DFT results

Q: What does RPBE//rev-vdW-DF2 give for the elementary step CH₂C(C)CH₂* + O* → CH₂C(C)CH* + OH* on Ru(10-11) (remark: not checked against measurements)?
A: The energy change of the surface reaction, each species adsorbed on its own is 0.61 eV.

Q: What does RPBE//r2SCAN+rVV10 give for the reaction SiCl4 → SiCl3* + Cl* (dissociative adsorption) on clean Mo(110) (1.12 nm² cell) (remark: not checked against measurements; other bonds change too)?
A: The reaction energy from separated reactants to product is -3.92 eV.